## amorphous InGaZnO4, O atom (bonded to 2 In and 1 Ga; to 2 In, 1 Ga and 1 Zn without the defect; 3.75 Å from the defect) at interstitial H (charge -1; as H on metal; nearest metals Ga at 1.6 Å, Zn at 2.0 Å, Ga at 2.8 Å, In at 3.0 Å and Ga at 3.3 Å)
DFT (r2SCAN) results
remark: not checked against measurements; a learned potential made the glass; usually not the lowest form at this charge; includes a lasting rearrangement of the glass; without the cell's charged background, about 0.2 eV higher per unit of positive charge; with the core hole its sign may differ
ΔE<sub>B</sub>(O 1s, initial state) with respect to the pristine-film O average: 0.41 eV
O 1s BE shift (initial state only, same atom, defective minus pristine): -0.19 eV